{"compound": "V3C", "space_group": "Pmmn", "method": "optB88-vdW", "remark": "doubtful: it includes the strain energy of another functional's geometry", "ΔE (vs. Cmcm phase) [meV atom⁻¹]": 32.02}